First-principles data

- MgO (space group Fm-3m), K on Mg's site, charge -1: r²SCAN distance from K to O (the 6 nearest O) 2.32 Å, stretching force constant between K and O (the 6 nearest O) 6.0 eV/Å²
- sapphire (Al₂O₃), K substitutional on Al (K_Al), charge state -2, K relaxed off-center: GGA-PBEsol distance from K to O (the 3 nearest O among the neighbors of K and of its starting site) 2.14 Å, stretching force constant between K and O (the 3 nearest O among the neighbors of K and of its starting site) 11.8 eV/Å², distance from K to O (the 4th to 6th nearest O among the neighbors of K and of its starting site) 2.47 Å, stretching force constant between K and O (the 4th to 6th nearest O among the neighbors of K and of its starting site) 2.5 eV/Å²